First-principles data

alpha-Rb2Te (Pnma) / HSE06 / lattice parameter a 9.160 Å / unit-cell parameter b 5.576 Å / length of lattice vector c 11.04 Å / density ρ 3.517 g/cm³ / average nearest-neighbor distance ⟨d_NN⟩ 3.643 Å / separation of the closest pair of atoms 3.580 Å; vs measured: Rb2Te (phase not stated): density 3.62 g/cm³ (pycnometric)
MoW₃S₆Se₂ (P6̄m2, hexagonal), neutral sulfur vacancy (site 3 of 3), 36-atom cell, from the pure elements / PET-OMat-S (machine-learned potential) (remark: doubtful: it includes the strain energy of another functional's geometry) / E_form 2.83 eV